Calculated properties

* Ta3VOs4Ir4Zn4 in #215: r2SCAN theoretical density 17.10 g/cm3, decomposition energy (negative if stable) 18 meV/atom, cohesive energy (E_coh) 6.39 eV/atom, DOS at the Fermi level 0.06 per eV per atom
* Mg3BeGa8Te16 (magnesium beryllium gallium telluride) in #81: r2SCAN compression modulus 32 GPa
* W3Ge (tungsten germanide) in #139: r2SCAN+rVV10 V/N 16.4 A^3/atom
* K3Na3Be4Zn2P6 (1 1 -2) surface in #12: r2SCAN surface energy 0.64 J/m²
* Ni2AlSi (nickel aluminum silicide) in #194: r2SCAN ΔE_f -0.58 eV/atom
* V12WN3 (vanadium tungsten nitride) in #2: r2SCAN V/N 12.0 A^3/atom
* strontium zinc oxide in #62: r2SCAN+rVV10 theoretical density 5.66 g/cm3, decomposition energy (negative if stable) -14 meV/atom, cohesive energy (E_coh) 4.71 eV/atom
* Ta2S3 (tantalum sulfide) in #11: r2SCAN ΔE_f -1.15 eV/atom
* Co6GeSi in Pmmn, (001) surface: r2SCAN surface energy 1.59 J/m²
* chalcopyrite CuAlS2 in I-42d: HSE06 net spin moment 0.00 μB per atom
* CdGa2SiAs4 in #82: r2SCAN+rVV10 theoretical density 5.20 g/cm3, decomposition energy (negative if stable) 37 meV/atom, cohesive energy (E_coh) 3.33 eV/atom
* CaPtAl in Pnma, (201) surface: r2SCAN surface energy 1.08 J/m²
* ScW2N4 in Pnnm, (110) surface: r2SCAN surface energy 1.83 J/m²
* NiCrO3(SeO4) in P21: r2SCAN+U theoretical density 3.39 g/cm3, decomposition energy (negative if stable) 37 meV/atom
* Cs2BaHf2O6 (cesium barium hafnium oxide) in #139: r2SCAN ΔE_f -3.02 eV/atom
* CaY2ScAl3HfO12 in Ibca: PBEsol, at the ground state's structure estimated energy separation from the Ce³⁺ 5d state to the conduction band minimum 0.68 eV
* Cs2CuVS4 (cesium copper vanadium sulfide) in #70: r2SCAN+rVV10 net spin moment 0.00 μB per atom
* Lu5Bi3S12 (lutetium bismuth sulfide) in #11, (0 0 1) face: band alignment in G0W0 (on r2SCAN's bands) G0W0 ionization potential of the most stable surface 7.71 eV, electron affinity from one-shot GW 4.93 eV
* Rb3BaGd2Lu2O7N in #8: r2SCAN+rVV10 net spin moment 0.00 μB per atom
* CuTi27N21 in Cm: r2SCAN theoretical density 5.27 g/cm3, cohesive energy (E_coh) 6.39 eV/atom, DOS at the Fermi level 0.437 per eV per atom
* CdBe3Te4 (cadmium beryllium telluride) in #31, (1 1 0) face: r2SCAN+rVV10 surface energy 0.44 J/m²
* Ba2AgAsSe in #194: HSE06 calculated bandgap 1.11 eV
* Li2CaSn2Te4 (lithium calcium tin telluride) in #166: a fit to the RPA's screening (on r2SCAN's bands) inverse screening length μ 1.13 Å⁻¹
* niobium sesquioxide in #148: r2SCAN theoretical density 5.69 g/cm3, decomposition energy (negative if stable) -24 meV/atom, cohesive energy (E_coh) 6.86 eV/atom